(001)-oriented epsilon-iron monosilicide surface, 4.4 Å film | DFT (PBE) (remark: doubtful) | work function Φ: 4.7 eV
PbSiGe2 (space group P3m1), (11-20) surface, 6.3 Å film | DFT (r2SCAN) | work function Φ: 5.0 eV